Calculated properties

compound  symmetry  case  theory  result
Sr₅CaAg₄Zn₂  C2/m  -  DFT-r2SCAN  E_f -0.20 eV per atom
Cr4N  Cmmm  at 5 GPa  DFT-HSE06  computed electronic band gap 0.00 eV